1. rhombohedral O8 Pb1 Rb2 Se2 (R-3m): PBEsol computed band gap 3.49 eV
2. tetragonal Au1 Pd1 Sn4 (P4/mmm): HISS cell volume per atom 23.7 Å3/atom